compound	space group	case	method	remark	result	observed
Ba3Ti3PO8	P1	middle pair	HSE06	doubtful: it includes the strain energy of another functional's geometry	E_int of the pair (< 0 for attraction) -4.216 eV	-
ZrTiN2(001) slab	I41/amd, No. 141	6.6 Å thick	SCAN+rVV10	-	DOS within ~0.2 eV of EF 0.435 states/eV per atom	-
silver(I) phosphate	R3c, No. 161	Ge at the P position, substituted fraction x = 1/8	SG4	-	calculated largest gap near EF 0.399 eV; calculated ε(lowest unoccupied) − ε(highest occupied) 0.000 eV	-
Fe3Al2Ge	P63/mmc	(10-10) surface, 12.6 Å film	HSE06	-	electron work function 4.31 eV	-
lanthanum vanadate(001) slab	I41/a, No. 88	8.9 Å thick	r2SCAN+SOC	doubtful: it includes the strain energy of another functional's geometry	surface energy per unit area 0.73 J m-2	-
brookite TiO2	Pbca	(010) surface, 13.8 Å film	PBEsol	-	E_vac − E_VBM 7.78 eV	TiO2 (anatase, I41/amd): ionisation energy 7.3 eV (valence band maximum relative to vacuum)
CsHIF7	P-1, No. 2	Tl at the Cs position, substituted fraction x = 1/4	LDA	doubtful: it includes the strain energy of another functional's geometry	energy of substitution 3.12 eV	-
MgVO3	Cmcm, No. 63	Ir at the vanadium position, substituted fraction x = 1/6	PBEsol	doubtful	calculated largest gap near EF 0.534 eV	-